| Formula | Case | Functional | Remark | ¹⁷O hyperfine coupling (Axx + Ayy + Azz)/3 [MHz] | Anisotropic ¹⁷O hyperfine coupling constant b (A∥ = a + 2b) [MHz] |
|---|---|---|---|---|---|
| zircon-type hafnium silicate | B_Si–Si_Hf complex, charge -2, spin 1/2, about Cs symmetry, nucleus: O with 1 Si at 1.61 Å and 1 Hf at 2.10 Å, 2.37 Å from the atom with the most spin, mean of 2 alike | r²SCAN on HSE06 geometries | in a test radical the isotropic part was over 25% off the all-electron value | -88.4 | -6.05 |